Simulation summary

At the DFT-LDA level, Mo$_{4}$Te$_{7}$Se in #8 (biaxial ε$_{∥}$ = -3.6%, (100) plane) (remark: doubtful) shows a direction-averaged hole mass m$_{h}$ (harmonic mean) of 0.848 m₀. According to mTASK, Mg$_{6}$GeO$_{8}$ in #225 (biaxial ε$_{∥}$ = +0.8%, (001) plane) (remark: doubtful) has a direction-averaged hole mass m$_{h}$ (harmonic mean) of 1.407 m₀. At the r2SCAN meta-GGA level, Pd$_{2}$Lu$_{2}$Li$_{2}$SiGe in #160 shows a direction-averaged hole mass m$_{h}$ (harmonic mean) of 0.210 m₀, a VRH shear modulus G of 46.53 GPa, a modulus of elasticity (Hill average) of 121.6 GPa, an elastic constant C$_{11}$ of 180.1 GPa and an elastic constant C$_{12}$ of 73.33 GPa. At the HSE06+D3(BJ) level, C14H18Br2N2Pd in P-1 (at 2 GPa) (remark: doubtful) shows a direction-averaged hole mass m$_{h}$ (harmonic mean) of 3.768 m₀. At the r2SCAN meta-GGA level, GaNaAsH in #186 shows a direction-averaged hole mass m$_{h}$ (harmonic mean) of 0.222 m₀ and a median of the energy distribution of optical transitions of 4.531 eV. According to DFT (PBEsol), Zn$_{6}$S$_{5}$Te in #146 has a direction-averaged hole mass m$_{h}$ (harmonic mean) of 0.411 m₀. According to r2SCAN+SOC, BaYO6I in P312 has a direction-averaged hole mass m$_{h}$ (harmonic mean) of 1.486 m₀. According to DFT-LDA, a freestanding sheet of ZrS$_{2}$ (keeping the SnS$_{2}$ lattice) has a direction-averaged hole mass m$_{h}$ (harmonic mean) of 0.246 m₀. At the rev-vdW-DF2 level, HfS2 in P-3m1 (on the lattice of HfSe2) shows a direction-averaged hole mass m$_{h}$ (harmonic mean) of 0.926 m₀. At the DFT (PBEsol) level, Al$_{2}$Sc$_{3}$N$_{5}$ in #119 shows a direction-averaged hole mass m$_{h}$ (harmonic mean) of 1.775 m₀. According to rev-vdW-DF2, Pd2GeS6 in C2/m has a direction-averaged hole mass m$_{h}$ (harmonic mean) of 0.909 m₀. At the DFT (PBEsol) level, Al$_{4}$CO$_{4}$ in #36 (biaxial ε$_{∥}$ = +2%, (001) plane) (remark: doubtful) shows a direction-averaged hole mass m$_{h}$ (harmonic mean) of 1.986 m₀. At the DFT (PBEsol) level, Ag3TlTiS4 in P-43m, no. 215 shows a direction-averaged hole mass m$_{h}$ (harmonic mean) of 0.682 m₀, a VRH shear modulus G of 7.33 GPa, a modulus of elasticity (Hill average) of 20.83 GPa, an elastic constant C$_{11}$ of 68.20 GPa and an elastic constant C$_{12}$ of 31.75 GPa. At the BLYP+D3 level, LiC$_{2}$S$_{2}$ in #12 shows a direction-averaged hole mass m$_{h}$ (harmonic mean) of 0.860 m₀. At the MS0 level, C$_{6}$H$_{4}$Br$_{2}$O$_{2}$Se in #7 (remark: doubtful) shows a direction-averaged hole mass m$_{h}$ (harmonic mean) of 6.563 m₀. At the r2SCAN meta-GGA level, Ga$_{2}$LaAg$_{3}$O$_{6}$ in #12 (ε = +2% along [100], all other strain components zero) (remark: doubtful) shows a direction-averaged hole mass m$_{h}$ (harmonic mean) of 1.402 m₀.